Computed values

| compound | space group | case | method | remark | result |
|---|---|---|---|---|---|
| tungsten-doped 2H-MoS$_2$ (P63/mmc) at a doping level of 7.7×10²⁰ atoms/cm³ (4.17% Mo-site substitution) | - | layered bulk, neutral dopants in a periodic supercell, undoped r2SCAN+rVV10 lattice parameters, without SOC | HSE06 on r2SCAN+rVV10 geometries | not checked against measurements | VBM energy of the doped crystal relative to the pristine VBM, after alignment at the host cores 0.002 eV; Bloch character retained by the valence band edge 100 %; atom-projected weight of W at the valence band edge E$_V$ 2.1 %; conduction-band shift ΔE$_c$ relative to the undoped crystal, aligned at the host cores 0.003 eV; unfolded spectral weight of the conduction band minimum 94 %; proportion of the CBM wavefunction residing on W 0.9 % |
| alpha-Al2O3 | R-3c | N on O's site next to Si on Al's site, charge -2, atom: Si with 1 N at 1.69 Å and 2 O at 1.76 Å, part of the defect | r2SCAN meta-GGA | - | net Bader charge on Si in the ground state 1.72 e |
| the reaction SiH3* → SiH2* + H* on Si-terminated IrSi(011) (axes b < a < c) precovered with 15.3 Si per nm² | - | 1.57 nm² cell | harmonic transition-state theory on RPBE//rev-vdW-DF2 | the layer is metastable | base-10 logarithm of the forward reaction rate constant in s⁻¹ at 200 °C 3.7; base-10 logarithm of the forward reaction rate constant in s⁻¹ at 300 °C 5.2; base-10 logarithm of the forward reaction rate constant in s⁻¹ at 400 °C 6.3 |
| (0001) surface of β-Si$_3$N$_4$ bearing 6.0 NH$_2$ and 6.0 NH per square nanometer | - | band of the torsion of NH2 bonded to N (mixed with the skeletal bend at Mo bonded to four F and two N; one mode per cell) at the reacting site after the step N-MoF5* + N2H4 → N-MoF4(NHNH2)* + HF (earlier: MoF6 binds at N-H and loses F as HF; one surface proton had also moved), computational cell 1.5 nm² in area | DFT (PBEsol) | not checked against measurements; the product may have lower forms; less sure, as it couples to atoms that were held | infrared intensity I$_⊥$ (per cell, field perpendicular to the surface plane) 0.9 km/mol |
| amorphous In-Ga oxide (In:Ga = 3:1) | - | In atom (bonded to 6 O; 3.66 Å from the defect) at interstitial H (charge -1; as H on metal; nearest metals In at 1.8 Å, In at 2.0 Å, Ga at 2.9 Å, In at 3.1 Å and In at 3.3 Å) | r2SCAN meta-GGA | not checked against measurements; a learned potential made the glass; usually not the lowest form at this charge; without the cell's charged background, about 0.2 eV higher per unit of positive charge; with the core hole its sign may differ | initial-state contribution to the In 1s binding energy shift from the average over In atoms in the defect-free film -0.38 eV; initial-state ΔBE(In 1s) vs. the same atom without the defect 0.03 eV |
| hexagonal La$_2$O$_3$ | P$\bar{3}$m1 | aluminum-vacancy pair (AlLa–VO), charge +1, spin 1/2, on the O site with 6 La at a mean 2.73 Å, about Cs symmetry, nucleus: La with 7 O at 2.35 to 2.77 Å, 3.82 Å from the atom with the most spin, mean of 2 alike | DD-PBE0 on HSE06 geometries | - | spin-up minus spin-down electron count in the atom's Voronoi cell 0.001 electrons |
| Si$_3$H$_8$* dissociation to SiH$_3$SiHSiH$_3$* and H* on the Co/Si-terminated CoSi(100) surface at a preadsorbed CO coverage of 3.4 nm⁻² | - | slab area 1.17 × 10⁻¹⁴ cm² per cell | RPBE//rev-vdW-DF2 | it may split as it lands; the barrier may be too low, as DFT didn't follow the whole path; the top lies below the separated reactants or products | activation energy from the adsorbed reactant -0.06 eV |
| a-HfF$_4$ | - | ligand transfer F* + SiCl3(CH3) → Cl* + SiFCl2(CH3), which hands Cl to a top Hf atom (originally bonded to 6 F), periodic surface cell, 1.39 nm² in area | rev-vdW-DF2//r2SCAN+rVV10 | not checked against measurements; one site of one small amorphous model | adsorption energy E$_{ads}$ prior to reaction, with negative values for exothermic adsorption -0.47 eV; ΔE$_r$ from isolated reactants to desorbed products -0.25 eV; reaction energy before product desorption, relative to the separated reactants -0.62 eV; product desorption energy 0.37 eV |
| Si vacancy near the interface of a SiO$_2$ layer on 4H-SiC(1$\bar{1}$00) | - | distance to interface 1: 2.8 Å, within 4H-SiC, site coordination: 4 C | HSE06 hybrid DFT | one site in one model; the defect moves or rebonds away from this site; this method missed its lab check | position of the +2/+1 charge transition level relative to the valence-band maximum of 4H-SiC 1.15 eV; +2/+1 charge-transition level with respect to the 4H-SiC CBM, positive below it 1.98 eV; +2/+1 trap level above the valence band edge of amorphous SiO$_2$ 3.31 eV; E$_C$ − E$_t$ (+2/+1, a-SiO$_2$) 4.17 eV; position of the +1/-1 charge transition level relative to the valence-band maximum of 4H-SiC 2.00 eV; +1/-1 charge-transition level with respect to the 4H-SiC CBM, positive below it 1.14 eV |
| monoclinic ZrO$_2$ | - | silicon-titanium pair (SiZr–TiZr), most stable geometry for each charge state | DD-r2SCAN | not checked against measurements | lowest principal elastic dipole moment at charge 0 (positive sign: defect expands the lattice) -14.5 eV; middle principal value of the elastic dipole tensor P$_{ij}$ at q = 0 (positive = expands the crystal) -7.7 eV; largest principal value of the elastic dipole tensor in charge state 0 (positive for lattice expansion) 3.7 eV |
| the reaction Rh(CH2CHCH2)3* → Rh(CH2CHCH2)2(CH2CHCH)* + H* on Rh(211) precovered with 2.2 CH2CHCH2 per nm² | - | 1.78 nm² cell | harmonic transition-state theory on rev-vdW-DF2 | this method missed its lab check on clean surfaces' barriers; may be too fast, as any rise to the separated fragments isn't counted | base-10 logarithm of the forward reaction rate constant in s⁻¹ at 200 °C 10.8; base-10 logarithm of the forward reaction rate constant in s⁻¹ at 300 °C 11.2; base-10 logarithm of the forward reaction rate constant in s⁻¹ at 400 °C 11.5; log10(s$_r$) at 300 °C, with s$_r$ the reactive sticking coefficient without blocking by the layer 0.0 |
| amorphous oxide of Ga and Zn in the atomic ratio 5:1 | - | Ga atom (neighbours O at 1.85, 1.91 and 1.92 Å; nearest metal Zn at 2.86 Å; 1.73 Å from the defect) with the most spin in its sphere at an O vacancy with two H 2.3 and 2.4 Å away (charge +1; as H2; the missing O was bonded to 3 Ga; the metals nearest to the vacant site are Ga at 1.7 Å, Ga at 2.6 Å, Ga at 2.8 Å, Ga at 2.9 Å and Ga at 3.4 Å) | HSE06 on r2SCAN geometries | a learned potential made the glass; this form is never the stable one in HSE06 | s contribution to the local spin moment in the PAW sphere 0.212 electrons; p-orbital spin population in the atom's PAW sphere 0.138 electrons; local d spin magnetization in the PAW sphere 0.001 electrons |